DFT results

According to r2SCAN ΔSCF on HSE06 geometries, a Si atom (bonded to 4 Si at 2.36 to 2.63 Å; 2.1 Å from the defect's centre; 3.4 Å into the Si from the interface) at a Si vacancy (charge -1; spin moment 1 μB; 2.1 Å into the Si from the interface) in a stack of SiO2/Si(001) at 1.5% biaxial tensile strain (remark: atoms' shifts narrowly missed their lab check; one small model of the interface; the mean of any spin-split line; atoms move off their sites; the frozen core made Si's shifts 12% too large in test molecules) has a change in the same atom's Si 2p binding energy on introducing the defect of -0.90 eV.